First-principles data

At the a photodiode's simulation (drift-diffusion, with HSE06's gap and AMSET on r2SCAN's bands) level, Cd2TeO5 [C2/c] (wavelength: 355, thickness: 2000, diameter: 80, bias: 5, gap: HSE06, bands: semilocal) shows a photodiode f_3dB of 4.07 GHz, a QE (λ = 355 nm) of 100 %, a product of 3 dB bandwidth and QE of 4.07 GHz and a photocurrent density at saturation of 444.8 A/cm².